Computed values

Y2Ge (R-3)
functional: r²SCAN
remark: the magnetic order is undecided
net magnetization: 0.02 μB per atom

Mg2SiO3(OH)2 (P31m)
functional: r2SCAN+rVV10
net magnetization: 0.00 μB per atom